At the rev-vdW-DF2 level, monoclinic hafnium zirconium oxide HfZrO6 in Pm (remark: doubtful) shows a directional harmonic mean hole mass ⟨1/m_h*⟩⁻¹ of 8.982 m_0. According to LDA, LiNbO3-type magnesium titanate in R3c ([1-100] axis strained uniaxially by +2.25%) has a directional harmonic mean hole mass ⟨1/m_h*⟩⁻¹ of 1.934 m_0. According to LDA, orthorhombic CuNCO in Cmcm (at 8 GPa) has a directional harmonic mean hole mass ⟨1/m_h*⟩⁻¹ of 0.900 m_0. According to PBEsol, monoclinic Ga4Al2AsSb5 in C2 ((001) biaxial strain, ε = -0.5%) has a directional harmonic mean hole mass ⟨1/m_h*⟩⁻¹ of 0.092 m_0, an E_strain of 0.528 meV/atom and a mean in-plane stress σ_∥ (positive = tensile) of -0.524 GPa. According to HLE16, monoclinic Ag2SbGaTe4 in C2 (remark: doubtful) has a directional harmonic mean hole mass ⟨1/m_h*⟩⁻¹ of 0.840 m_0. At the rVV10 level, tetragonal carbon diselenide (CSe2) in P42/mnm ([110], [001] shear strain component = +0.75%) (remark: doubtful) shows a directional harmonic mean hole mass ⟨1/m_h*⟩⁻¹ of 0.949 m_0. According to r²SCAN+rVV10, monoclinic Sn2TeSe6 in C2/m has a directional harmonic mean hole mass ⟨1/m_h*⟩⁻¹ of 0.524 m_0. According to r²SCAN+rVV10, monoclinic Sc2GeO5 in C2/c ([010] axis strained uniaxially by +2%) (remark: doubtful) has a directional harmonic mean hole mass ⟨1/m_h*⟩⁻¹ of 2.681 m_0. According to r²SCAN+D3(BJ), La2Si2O7 in P21 (remark: doubtful) has a directional harmonic mean hole mass ⟨1/m_h*⟩⁻¹ of 2.804 m_0. At the N12 level, orthorhombic cesium potassium rubidium oxide Cs3KRb2O6 in Imm2 ((001) biaxial strain, ε = +1.2%) shows a directional harmonic mean hole mass ⟨1/m_h*⟩⁻¹ of 2.593 m_0. According to PBEsol, monoclinic La4SeS3O4 in Cm (remark: doubtful) has a directional harmonic mean hole mass ⟨1/m_h*⟩⁻¹ of 0.810 m_0. At the rSCAN level, CaZrP2O8 in C2/m (remark: doubtful) shows a directional harmonic mean hole mass ⟨1/m_h*⟩⁻¹ of 3.692 m_0. At the HSE06 level, Zr3TiO8 in P-43m (+2.4% biaxial strain in the (001) plane) (remark: doubtful: two programs disagree under PBEsol) shows a directional harmonic mean hole mass ⟨1/m_h*⟩⁻¹ of 2.519 m_0. At the r²SCAN level, Sc3Ga2N5 in I-4m2 (-3.6% biaxial strain in the (001) plane, other dimensions held) shows a directional harmonic mean hole mass ⟨1/m_h*⟩⁻¹ of 0.967 m_0, an E_strain of 41.36 meV/atom and a mean in-plane stress σ_∥ (positive = tensile) of -14.60 GPa. At the r²SCAN level, monoclinic magnesium hafnium zirconium nitride Mg2HfZrN4 in P2/m ((001) biaxial strain, ε = -1%) shows a directional harmonic mean hole mass ⟨1/m_h*⟩⁻¹ of 0.485 m_0, an E_strain of 3.402 meV/atom and a mean in-plane stress σ_∥ (positive = tensile) of -4.896 GPa. According to rVV10, triclinic C15H10O2 in P-1 has a directional harmonic mean hole mass ⟨1/m_h*⟩⁻¹ of 2.261 m_0.